compound, space group, system, method, remark, ¹H Fermi contact coupling [MHz], ¹H anisotropic hyperfine constant b (A∥ = a + 2b) [MHz], Voronoi spin population of the atom [electrons], PAW-sphere s spin population of the atom [electrons], p-projected spin magnetization within the atom's PAW sphere [electrons]
monoclinic HfO₂, P2₁/c, "interstitial hydrogen (Hᵢ), charge 0, spin 1/2, about C1 symmetry, nucleus: H with 1 O at 1.80 Å and 2 Hf at 2.13 to 2.50 Å, part of the defect and with the most spin", HSE06, this charge is never the stable one, 1123, 6.33, 0.607, 0.297, 0.003